First-principles data

Q: What does HSE06 give for AgPtRhO₄ (space group P2/m, no. 10) (temperature: 300)?
A: The κ_ph at 300 K along the most thermally conductive direction, from the BTE at the HSE06 level is 87.48 W/(m·K), the Tr(κ_L)/3 of the isotope-pure crystal at 300 K from the phonon Boltzmann equation with HSE06 is 57.54 W/(m·K), the proportion of heat-carrying phonon scattering due to 4-phonon interactions at 300 K (Peierls-Boltzmann equation, HSE06 hybrid functional) is 17.0 %, the phonon mean-free-path at a normalised accumulated thermal conductivity of 0.5 at 300 K (Peierls–Boltzmann equation, HSE06) is 124.5 nm, the BTE-calculated a-axis lattice thermal conductivity κ_L at T = 300 K at the HSE06 level is 61.76 W/(m·K) and the BTE-calculated LTC along the b axis at 300 K using HSE06 is 87.48 W/(m·K).

Q: What does r2SCAN give for Ni₅Be₃GeSi (space group R3m, no. 160)?
A: The total magnetic moment per atom is 0.0 μB/atom.

Q: What does HSE06 give for MgAl₂As₂Se (space group Imm2, no. 44)?
A: The calculated band gap is 2.6 eV.

Task: estimate the r2SCAN+D4 result for a Hg₇Ge₅F₁₈(022̄1) slab (space group P321, no. 150) (remark: perhaps lowered by a distortion).
Answer: specific surface energy 0.2 J/m²